Simulation summary

With r2SCAN, we obtain for the (110) surface of Hg27S26Cl (space group F-43m) a surface formation energy of 0.24 J/m².
Calculations on MnFe<sub>3</sub>Ga<sub>2</sub> (space group No. 65) with r2SCAN yield a calculated density of 7.83 g cm⁻³, a formation energy ΔE<sub>cp</sub> relative to the most competing phases of 74 meV atom⁻¹, an E<sub>coh</sub> per atom of 3.91 eV per atom and a total density of states (TDOS) at E<sub>F</sub> of 0.48 per eV per atom.
With r2SCAN, we obtain for ZrAuGa<sub>2</sub> (space group No. 123) an elastic shear modulus of 53 GPa and a tensile modulus of 139 GPa.
With r2SCAN, we obtain for Ta<sub>6</sub>MoFe (space group No. 200) a maximum local magnetic moment of 2.56 μ_B, a net magnetization of 0.00 T, a modulus of the electron spin polarization P(E<sub>F</sub>) of 0.00 % and a magnetic energy difference ΔE = E<sub>other</sub> − E<sub>FM</sub> (lowest-energy other order) of -184 meV per magnetic atom.
Calculations on Zn<sub>2</sub>MnTa<sub>2</sub>O<sub>8</sub> (space group No. 15) with r²SCAN+U yield a magnetic moment per atom of 0.00 μ_B/atom.
With an optimally tuned hybrid with spin-orbit coupling, we obtain for BaNb<sub>2</sub>V<sub>2</sub>O<sub>11</sub> (space group No. 166) a computed energy gap of 4.02 eV.
With r²SCAN+rVV10, we obtain for La5Bi2Sb2 (space group C2/m) a computed energy gap of 0.00 eV.
With B3LYP, we obtain for Cu<sub>8</sub>Sn<sub>3</sub>AsS<sub>12</sub> (space group No. 1) a calculated density of 4.30 g cm⁻³ and a formation energy ΔE<sub>cp</sub> relative to the most competing phases of 33 meV atom⁻¹.
With r²SCAN+rVV10, we obtain for the (-111) surface of MoGa15Ge4Sb8Te4 (space group P1) a surface formation energy of 0.78 J/m².
With r2SCAN, we obtain for SrAlF<sub>5</sub> (space group No. 14) a magnetic moment per atom of 0.00 μ_B/atom.
With r2SCAN, we obtain for ZrMnGe (space group No. 62) a maximum local magnetic moment of 3.47 μ_B, a net magnetization of 0.00 T, a modulus of the electron spin polarization P(E<sub>F</sub>) of 0.00 % and a magnetic energy difference ΔE = E<sub>other</sub> − E<sub>FM</sub> (lowest-energy other order) of -47 meV per magnetic atom.
Calculations on HfSnO<sub>4</sub> (space group No. 65) with evGW0 from r²SCAN yield a minimum direct band gap (evGW0) of 4.97 eV.
Calculations on interstitial H in ZnIn2SnAs4 (space group I-42m) with r²SCAN+rVV10, against HSE06's band edges yield a H⁺ interstitial formation energy at the valence band edge of 1.06 eV.
With r2SCAN, we obtain for InTi<sub>4</sub>N<sub>3</sub> (space group No. 194) a calculated density of 6.12 g cm⁻³, a formation energy ΔE<sub>cp</sub> relative to the most competing phases of -13 meV atom⁻¹, an E<sub>coh</sub> per atom of 6.02 eV per atom and a total density of states (TDOS) at E<sub>F</sub> of 0.23 per eV per atom.
With r2SCAN, we obtain for MnPdAs (space group No. 216) an average volume per atom of 17.7 A^3/atom.
With r2SCAN, we obtain for LiGdMo<sub>2</sub>O<sub>8</sub> (space group No. 13) an elastic shear modulus of 34 GPa and a tensile modulus of 91 GPa.
Calculations on Zn<sub>2</sub>SnSiN<sub>4</sub> (space group No. 7) with a search for surface states (r²SCAN+rVV10) (remark: may differ on a face or cut of like energy) yield a computed total extent of surface states into the band gap of 0.73 eV, a computed in-gap extent of occupied surface states above the bulk VBM of 0.32 eV and a computed in-gap extent of unoccupied surface states below the bulk CBM of 0.41 eV.
With r²SCAN+rVV10, we obtain for the (121) facet of Li<sub>2</sub>ZnGeTe<sub>4</sub> (space group No. 82) a surface formation energy of 0.47 J/m².
With HSE06, we obtain for YWN<sub>3</sub> (space group No. 15) a computed minimum direct band gap of 3.54 eV.
With r²SCAN+U+rVV10, we obtain for ZnMnTeO6 (space group P312) an E<sub>f</sub> of -1.53 eV per atom.
Calculations on Mg<sub>3</sub>ZnS<sub>4</sub> (space group No. 121) with r2SCAN yield an E<sub>f</sub> of -1.48 eV per atom.
With r²SCAN with spin-orbit coupling, by independent particles and with the shift to G0W0's gap, at long wavelengths, we obtain for CaBiO2Cl (space group P21/m) (gap: G0W0, wavelength: 589, thickness: 500) a zero-frequency IPA refractive index n(0) including spin–orbit interaction of 1.92 and a long-wavelength birefringence in the independent-particle approximation with spin-orbit coupling of 0.109.
Calculations on Zr<sub>4</sub>MoC<sub>5</sub> (space group No. 166) with r2SCAN yield an elastic shear modulus of 178 GPa and a tensile modulus of 433 GPa.
Calculations on the (11-20) surface of SrAl5 (space group P6/mmm) with r²SCAN+rVV10 yield a work function of 3.95 eV.